GaN (gallium(III) nitride), sulfur-sulfur pair (S<sub>N</sub>–S<sub>N</sub>) by r²SCAN => E<sub>b</sub> for (S<sub>N</sub>–S<sub>N</sub>)<sup>••</sup> from S<sub>N</sub><sup>•</sup> + S<sub>N</sub><sup>•</sup> (positive means attraction) -0.50 eV
diamond cubic Si (space group Fd-3m), As on Si's site next to Se on Si's site by HSE => E<sub>b</sub> for E<sub>F</sub> at the VBM (positive means attraction) -0.67 eV, E<sub>b</sub> for E<sub>F</sub> at midgap (positive means attraction) 0.44 eV, E<sub>b</sub> for E<sub>F</sub> at the CBM (positive means attraction) 0.92 eV, E<sub>b</sub> for neutral defects (positive means attraction) 0.92 eV
rhombohedral perovskite LAO, vacancy-strontium pair (Vac<sub>La</sub>–Sr<sub>La</sub>) by PBE0 (remark: Sr_La–v_La(0) has rearranged away from the named sites; the host may rearrange around Sr_La–v_La(0)) => E<sub>b</sub> for (Sr<sub>La</sub>–Vac<sub>La</sub>)<sup>×</sup> from Sr<sub>La</sub>′ + Vac<sub>La</sub><sup>•</sup> (positive means attraction) 1.01 eV
monoclinic gallium(III) oxide, zinc-indium pair (Zn<sub>Ga</sub>–In<sub>Ga</sub>) by HSE => E<sub>b</sub> for Fermi level at the host's own trapped hole's level (positive means attraction) -0.06 eV, E<sub>b</sub> for E<sub>F</sub> at midgap (positive means attraction) 0.01 eV, E<sub>b</sub> for E<sub>F</sub> at the CBM (positive means attraction) 0.01 eV, E<sub>b</sub> for neutral defects (positive means attraction) -0.03 eV
HfZrO4 (space group Pc), Sr on Hf's site next to Ti on Hf's site, an ordered alloy by HSE (remark: the host may rearrange around Sr_Hf–Ti_Hf(+1); a lower state of Sr_Hf–Ti_Hf(+1) may be missing; the host may rearrange around Sr_Hf(+1)) => E<sub>b</sub> for (Sr<sub>Hf</sub>–Ti<sub>Hf</sub>)<sup>•</sup> from Sr<sub>Hf</sub><sup>•</sup> + Ti<sub>Hf</sub><sup>×</sup> (positive means attraction) 0.70 eV
C (space group Fd-3m), As on C's site next to Si on C's site by r²SCAN => E<sub>b</sub> for (As<sub>C</sub>–Si<sub>C</sub>)<sup>•</sup> from As<sub>C</sub><sup>•</sup> + Si<sub>C</sub><sup>×</sup> (positive means attraction) -1.96 eV
hexagonal lanthana, hafnium-aluminum pair (Hf<sub>La</sub>–Al<sub>La</sub>) by HSE (remark: the host may rearrange around Al_La–Hf_La(+2)) => E<sub>b</sub> for Fermi level at the host's own trapped hole's level (positive means attraction) 0.10 eV
monoclinic hafnia (space group P2<sub>1</sub>/c), hydrogen-calcium pair (H<sub>i</sub>–Ca<sub>Hf</sub>) by r²SCAN => E<sub>b</sub> for (Ca<sub>Hf</sub>–H<sub>i</sub>)′ from Ca<sub>Hf</sub>′′ + H<sub>i</sub><sup>•</sup> (positive means attraction) 0.86 eV, E<sub>b</sub> for (Ca<sub>Hf</sub>–H<sub>i</sub>)′′′ from Ca<sub>Hf</sub>′′ + H<sub>i</sub>′ (positive means attraction) -0.18 eV